With vdW-DF-C09, we obtain for BrCa4Cl3S4Tl4 (space group R3m, rhombohedral) a directionally averaged hole effective mass (harmonic mean) of 0.621 mₑ.
With r²SCAN, we obtain for Al2GaP3 (space group Cc, monoclinic) a directionally averaged hole effective mass (harmonic mean) of 0.320 mₑ, a G_VRH of 54.01 GPa, an E_Hill of 135.1 GPa, a ν (Hill average) of 0.251, an empirically predicted hardness HV of 8.155 GPa and a longitudinal wave velocity of the polycrystalline aggregate of 7.435 km/s.